First-principles data

monoclinic SnFeLaCaO6 in P2_1; r²SCAN+U, for one domain at 0 K; magnitude of d33 along [001]: 0.0 pC/N
rhombohedral Au3Na2Ge in R-3m; the Boltzmann equation for a metal (on r²SCAN's electron-phonon coupling, with PBEsol's spin-orbit correction); electron λ_mfp (300 K, r2SCAN, any SOC correction applied): 10.2 nm; phonon contribution to the electrical resistivity at 300 K at the r2SCAN level, with any spin-orbit coupling (SOC) correction included: 16.96 uOhm cm; electrical resistivity of a square nanowire 8 nm wide at 300 K (r2SCAN, with any SOC correction): 20.8 uOhm cm; Drude relaxation time at 300 K (r2SCAN, with any spin-orbit correction): 8.7 fs; ratio of worst-direction to best-direction resistivity in r2SCAN, after any SOC correction: 2.71; phonon-limited resistivity at 300 K along the most conductive direction (r2SCAN, with any spin-orbit correction): 9.82 uOhm cm
monoclinic Ru3Mg2O8 in C2/m; r²SCAN+U; ρ: 5.35 g/cm3; signed distance to the hull of all other phases (positive above): 97 meV per atom
monoclinic Sn2Au2Cs in C2/m; r2SCAN meta-GGA; r2SCAN resistivity of a square wire of width 8 nm at 300 K: 42.0 uOhm cm